We ran GGA-PBEsol on ZnTiN2 in I-42d and found that its lowest optical phonon at the zone centre (negative if imaginary) is 151.8 cm⁻¹, its mean electronic relative permittivity is 8.202, its long-wavelength refractive index (mean over directions) is 2.864 and its birefringence (extraordinary less ordinary index) is 0.095.
When AgGa2SbSe2 in No. 119 is calculated with DFT-LDA, the density of states within about 0.2 eV of the Fermi level is 0.062 states/eV per atom.
We ran MACE-MPA-0 (machine-learned potential) on ZrLiAg in P4/nmm and found that its bulk modulus is 48 GPa.
When Au3VSSe3 in No. 160 (at the lattice parameters of Ag3VSSe3) is calculated with HSE, the mean distance to the nearest neighbour is 2.389 Å and the mean distance from the Au site to its 4 nearest neighbours is 2.591 Å.